Simulation summary

We ran PBE+U on Pb2CrO4 [I41/acd] and found that its formation energy from the elements is -1.7 eV atom⁻¹.